Calculated properties

Task: estimate the r2SCAN+rVV10 result for a ferroelectric o-phase (Pca21) Hf0.5Zr0.5O2 (001) layer between two grounded Ti-terminated TiN (111) contacts (8 cation planes thick, ordered alloy, rock-salt TiN strained to fit the film, abrupt single-domain model, polarization counted from cubic fluorite, with Ti in place of all the outermost cations at its top interface, polarized away from the top interface, planes counted from the interface that the polarization points away from) (remark: not checked against measurements; the film became distorted at an interface).
Answer: out-of-plane polar cation–anion displacement in cation layer 2 0.20 Å, out-of-plane polar cation–anion displacement in cation layer 3 0.24 Å, out-of-plane polar cation–anion displacement in cation layer 4 0.24 Å, out-of-plane polar cation–anion displacement in cation layer 5 0.24 Å, out-of-plane polar cation–anion displacement in cation layer 6 0.24 Å and out-of-plane polar cation–anion displacement in cation layer 7 0.16 Å

Task: estimate the rev-vdW-DF2 result for the reaction CH2C(C)C(CH2)CH2* + O* → CH2C(C)C(CH)CH2* + OH* on Ru(10-15) (remark: this method missed its lab check).
Answer: activation energy relative to the separately adsorbed reactants 1.70 eV

Q: What does LAK on r2SCAN geometries give for a Zn atom (neighbours O at 1.89, 1.95, 2.01 and 2.04 Å; nearest metal In at 2.99 Å; 3.77 Å from the defect) at interstitial H (charge +1; as a hydroxyl; nearest metals Ga at 2.3 Å, In at 2.6 Å, Ga at 2.6 Å, Zn at 2.7 Å and Ga at 2.9 Å) in amorphous-phase InGaZnO4 (remark: such values missed their lab check; a learned potential made the glass)?
A: The ⁶⁷Zn quadrupole coupling constant (C_Q) is -21.6 MHz and the EFG tensor asymmetry is 0.42.

Task: estimate the RPBE result for one layer of pseudomorphic Cu on Ta(110) (remark: the added element's arrangement is assumed).
Answer: vacuum work function 3.55 eV

Q: What does r2SCAN+rVV10 give for the reaction CH3* + H* → CH4(g) (recombinative desorption) at two neighbouring atoms of a step's edge (Si-CH3 and Ge-H) on otherwise H-passivated Si(001)-2×1 surface with non-rebonded SB steps (4.73 nm² cell) (remark: this method missed its lab check on barriers; a spin crossing wasn't calculated; a state with two lone dangling bonds may have a lower, spin-polarized form; its electronic state is in doubt)?
A: The Ea,rev (from adsorbed products) is 1.16 eV.

Q: What does r2SCAN+rVV10 give for acetic acid adsorbed on TiN(111), with a full layer of O in the places of the next N, and H on one O in three (coverage 1.08 per nm², intact) (remark: an idealized termination)?
A: The shortest hydrogen-to-acceptor distance, O-H···O, with the H from the adsorbate is 1.58 Å, the maximum adsorption-induced O–H bond length change is 0.044 Å, the maximum adsorption-induced C–O bond length change is -0.032 Å and the maximum adsorption-induced C–H bond length change is 0.003 Å.

Q: What does PBE0-D3(BJ) give for the gas-phase reaction Zr(NMe2)3(NiPr2) → Zr(NHiPr)(NMe2)3 + propene?
A: The size of the imaginary frequency along the reaction coordinate at the transition state is 1164 cm⁻¹, the interatomic distance between carbon and hydrogen in the transition state, for the bond that breaks is 1.631 Å, the interatomic distance between nitrogen and carbon in the transition state, for the bond that breaks is 1.526 Å and the N-H distance of the forming bond at the TS is 1.176 Å.

Q: What does rev-vdW-DF2 on r2SCAN+rVV10 geometries give for the reaction Si-N + H2 → Si-H + H-N of one molecule with one Si-N bond in amorphous SiOCN (hydrogen content 11 at.%, cell composition Si40O40N18C10H14) (at one 1.74 Å bond picked for a low transition state, with the attacked Si bonded to 1 O, 1 N and 2 C, and the leaving N to 1 H and 2 Si at angles of 113° and 121° to the bond) (remark: not checked against measurements; the glass is a bond-switching model)?
A: The initial-state energy (molecule next to the bond) referenced to the free gas and the bare glass is -0.14 eV.

Q: What does harmonic transition-state theory on RPBE//rev-vdW-DF2 give for HF(ads) → F(ads) + H(ads) on Mo(110) with 7.1 F atoms per nm² preadsorbed (1.12 nm² cell) (remark: the layer rearranges into a higher form than its reference, and a lower one may exist; an adsorbed state may be short-lived; the reactant is unbound in this method, so this means little)?
A: The log10 of the forward rate constant in s⁻¹ at 200 °C is 8.6, the log10 of the forward rate constant in s⁻¹ at 300 °C is 9.4 and the log10 of the forward rate constant in s⁻¹ at 400 °C is 10.0.

Task: estimate the DFT (r2SCAN) result for 4H-SiC (P63mc) doped with gallium to 1.0×10²¹ cm⁻³ (2.08% of the carbon sites) (periodic array of neutral dopants, site beside 4 Si (hexagonal), at the undoped r2SCAN lattice, a competing form, moved to the site beside 4 Si (quasi-cubic), site symmetry 3m) (remark: not checked against measurements).
Answer: energy referenced to the most stable defect geometry with local symmetry 3m 0.01 eV, mean bond distance between the gallium atom and its first neighbours 2.167 Å, minimum nearest-neighbor bond length d_min of Ga 2.142 Å, maximum nearest-neighbor (NN) distance d_max of Ga 2.175 Å, Ga off-center displacement 0.04 Å and total magnetic moment per dopant 1 μ_B

Q: What does PBEsol ΔSCF on r2SCAN+rVV10 geometries give for a C atom (in C2H5Cl3Ta; bonded to 3 H and C) of the adsorbed product of the step O-TaCl4* + BEt3 → O-TaEtCl3* + BEt2Cl (earlier: TaCl5 binds at O-H and loses Cl as HCl) on SiO2(101) (α-cristobalite, single SiOH: 4.9 nm⁻²) (coverage 0.61 per nm²) (remark: not checked against measurements; the product may have lower forms)?
A: The core-level C 1s binding-energy shift (relative to C bonded to 3 H and C in gaseous BEt3) is -0.05 eV.

Task: estimate the transition-state theory on ωB97M-V//r2SCAN+rVV10 result for the reaction Hf(NMe2)4 → HfC8H24N4(H)* (in which the surface's O-H bond parts, with what it took from the surface in brackets; Hf(NMe2)4 = tetrakis(dimethylamido)hafnium) at a full inhibitor layer of acetylacetone (enol) (bound by Hacac + OH* → C5H7O2* + H2O; 3.3 per nm²), less one molecule per cell, on OH-terminated amorphous HfO2 (6.7 OH nm⁻²) (1.19 nm² cell, gas at 10 Pa) (remark: not checked against measurements; from a constrained structure, not a true saddle; one patch of a glass that a learned potential made; the top may be a constrained point on the way into the layer; with estimated vibrations).
Answer: Arrhenius activation energy of the reaction from the adsorbed state at 250 °C 0.38 eV, common logarithm of the forward reaction rate coefficient (per second, from the adsorbed state) at 250 °C 5.1, base-10 logarithm of the reverse rate coefficient in s⁻¹ at 250 °C 11.5 and log10(r_fwd / s⁻¹) per site at 250 °C, reverse reaction neglected -2.7

Q: What does DD-PBE0 on HSE06 geometries give for the hydrogen–carbon complex (H_i–C_N) in sinoite (disilicon dinitride oxide) (charge -1, spin 1/2, about C1 symmetry, nucleus: Si with 1 O at 1.64 Å, 2 N at 1.73 to 1.74 Å and 1 C at 1.77 Å, 2.21 Å from the atom with the most spin) (remark: this charge is never the stable one; the isotropic part lacks core polarization)?
A: The ²⁹Si isotropic hyperfine coupling constant is -8.34 MHz and the b(²⁹Si) (A∥ = a + 2b) is -2.28 MHz.

Q: What does DFT (r2SCAN) give for Cl substituting for Si at the coincidence interface of tetragonal WSi2(110) with N-terminated TiN(111) (substituting for Si 0.8 Å from the interface plane, one solute atom per 0.71 nm², matched at 4:9 surface cells, rotated by 0.2°, TiN strained by 1.2% and 0.4%) (remark: not checked against measurements; an idealized interface, with no sites tried inside the TiN; the solute relaxes over 1 Å off that site)?
A: The segregation energy from substitutional solution in the WSi2 bulk (negative when the solute is bound) is -2.23 eV.

Q: What does HSE06 on r2SCAN+rVV10 geometries give for P42/nmc tetragonal ZrO2, Al on 6.25% of cation sites, compensating O vacancies on 1.56% of O sites (clamped to the polar phase's (001) plane at -1% biaxial strain, in its own lowest orientation, one quasi-random Zr30Al2O63 cell) (remark: not checked against measurements)?
A: The calculated band gap (counting any defect levels) is 5.44 eV.

Q: What does hybrid DFT (HSE06) give for nickel on the silicon site (Ni_Si) in 4H-silicon carbide (4H polytype, charge -1, spin 3/2, on the hexagonal site of Si, about C3v symmetry, nucleus: C with 4 Si at 1.88 to 1.90 Å, 4.77 Å from the atom with the most spin, mean of 3 alike)?
A: The isotropic ¹³C hyperfine coupling constant is 2.44 MHz, the dipolar ¹³C hyperfine coupling constant T (A∥ = a_iso + 2T) is 0.49 MHz, the Voronoi atomic spin population ρ is 0.011 electrons, the Ns↑ − Ns↓ in the atom's PAW sphere is 0.001 electrons and the p-orbital spin population in the atom's PAW sphere is 0.005 electrons.

Q: What does harmonic transition-state theory on r2SCAN+rVV10//rev-vdW-DF2 give for Al(CH3)2I* → Al(CH3)2* + I* on the Al-terminated Al3Ta(110) surface (remark: the same calculation in rev-vdW-DF2 missed its lab check on barriers)?
A: The log10 of the forward rate constant in s⁻¹ at 200 °C is 9.0, the log10 of the forward rate constant in s⁻¹ at 300 °C is 9.5, the log10 of the forward rate constant in s⁻¹ at 400 °C is 9.9, the log10 of the backward rate constant in site⁻¹ s⁻¹ at 300 °C and unit coverages is 11.8 and the base-10 logarithm of the reactive sticking coefficient at 300 °C is 0.0.

Task: estimate the r2SCAN-D4//ωB97X-D3(BJ) result for the gas-phase reaction HfCp2Cl2 + SiH3NHSiH3 → Hf(N(SiH3)2)Cp2Cl + HCl (second reactant: a molecular model of an imide bridge; surface modeled: silicon nitride) (remark: not checked against measurements; the saddle lies below the separated products).
Answer: enthalpy of activation at 298 K (singlet pathway, from separated reactants) 57.6 kJ/mol

Q: What does DFT (r2SCAN) give for N_O in amorphous In-Ga-Zn-O (In:Ga:Zn = 10:1:1) (at an O site originally bonded to In at 2.08 Å, Zn at 2.09 Å, In at 2.11 Å, In at 2.52 Å, Fermi level at the conduction band minimum, against ½N2 and ½O2) (remark: a learned potential made the glass; not checked against measurements, and a related check on crystals missed; one site in one model; may include the glass's own relaxation)?
A: The E_f (q = +1) is 4.80 eV and the E_f (q = -1) is 4.39 eV.

Task: estimate the ωB97X-D3(BJ) result for gaseous ZnClI⁺ (doublet, cation of: chloroiodozinc).
Answer: Zn–Cl distance 2.048 Å, Zn–I distance 2.535 Å and angle subtended at Zn by Cl and I 180 degrees

Q: What does RPBE//r2SCAN+rVV10 give for initially bare Cu(110), after adsorbing 8.4 Br per nm² (0.72 nm² cell) (remark: r2SCAN+rVV10 missed its lab check on level shifts)?
A: The electronic work function is 5.01 eV and the work-function difference, modified minus unmodified surface is 0.71 eV.

Task: estimate the DFT (r2SCAN) result for interstitial O in non-crystalline In-Zn oxide of metal ratio In:Zn = 2:1 (at a site where it rests at charge 0 as a peroxide ion, with O bonded to Zn at 2.08 Å, In at 2.18 Å, In at 2.44 Å, and O bonded to In at 2.26 Å, In at 2.27 Å) (remark: a learned potential made the glass; not checked against measurements, and a related check on crystals missed; a single hole may be bound too weakly; one site in one model; includes a lasting rearrangement of the glass).
Answer: defect correlation energy U_eff -0.19 eV

Task: estimate the detailed balance with unit sticking on r2SCAN+rVV10//rev-vdW-DF2 result for CH3CH(CH3)OH adsorbed on W(110) (remark: the same calculation in rev-vdW-DF2 missed its lab check on binding energies).
Answer: lg(k_des/s⁻¹) at T = 200 °C 4.3, lg(k_des/s⁻¹) at T = 300 °C 6.3 and lg(k_des/s⁻¹) at T = 400 °C 7.8

Task: estimate the DFT (r2SCAN) result for an O atom (bonded to 3 In and 1 Zn; 3.21 Å from the defect) at interstitial H (charge -1; as H on metal; nearest metals In at 1.8 Å, In at 1.9 Å, Zn at 3.1 Å, In at 3.3 Å and Ga at 3.3 Å) in amorphous mixed oxide of indium, gallium and zinc in the atomic proportions 4:1:1 (remark: such values missed their lab check; a learned potential made the glass; usually not the lowest form at this charge; the sign means little, as η is near 1).
Answer: NQCC C_Q for ¹⁷O -1.91 MHz and EFG tensor asymmetry 0.94